| compound | space group | functional | result |
|---|---|---|---|
| Rb3NpO4(OH)2·H2O | P21/c | r2SCAN shifted to the HSE06 gap+SOC | refractive index at 589 nm (nearly perpendicular to the bc plane) 1.67; refractive index at 589 nm (along b) 1.72; refractive index at 589 nm (at 3° from c) 1.79 |
| CsZnPdF6 | Imma | r2SCAN shifted to the HSE06 gap | refractive index at 589 nm (along a) 1.70; refractive index at 589 nm (along b) 2.02; refractive index at 589 nm (along c) 1.70 |
| KHg(CN)₂Cl·H₂O | Pnma | r2SCAN+rVV10 shifted to the HSE06 gap | refractive index at 589 nm (along a) 1.70; refractive index at 589 nm (along b) 1.67; refractive index at 589 nm (along c) 1.82 |
| AuNaSe₂ | P2₁/c | r2SCAN shifted to the HSE06 gap | refractive index at 589 nm (along b) 3.33; refractive index at 589 nm (at 43° from a) 3.38; refractive index at 589 nm (at 28° from c) 4.12 |
| GaInZnTe₂Se₂ | P1 | r2SCAN+rVV10 shifted to the HSE06 gap | refractive index at 589 nm (at 48° from b) 3.12; refractive index at 589 nm (at 23° from a) 3.18; refractive index at 589 nm (at 25° from c) 3.30 |
| C₁₃H₉MnNO₅ | Imma | r2SCAN+rVV10 shifted to the HSE06 gap | refractive index at 589 nm (along a) 1.74; refractive index at 589 nm (along b) 1.87; refractive index at 589 nm (along c) 1.85 |
| WVCrO₆ | P-31c | r2SCAN+U shifted to the HSE06 gap | refractive index at 589 nm (across c) 2.60; refractive index at 589 nm (along c) 2.50 |
| C3H6N6O | P21/c | r2SCAN+rVV10 shifted to the HSE06 gap | refractive index at 589 nm (at 45° from c) 1.60; refractive index at 589 nm (along b) 1.74; refractive index at 589 nm (at 30° from a) 1.86 |
| chalcopyrite MgGeP₂ | - | r2SCAN shifted to the HSE06 gap | refractive index at 589 nm (across c) 3.18; refractive index at 589 nm (along c) 3.28 |
| Cu₂Sr₂SeSF₂ | P4mm | r2SCAN shifted to the HSE06 gap | refractive index at 589 nm (across c) 2.43; refractive index at 589 nm (along c) 2.26 |
| Cs2LiAsS4 | Fddd | r2SCAN+rVV10 shifted to the HSE06 gap | refractive index at 589 nm (along a) 2.03; refractive index at 589 nm (along b) 2.01; refractive index at 589 nm (along c) 2.00 |
| FrZnF4 | I4/mcm | r2SCAN shifted to the HSE06 gap | refractive index at 589 nm (across c) 3.79; refractive index at 589 nm (along c) 4.00 |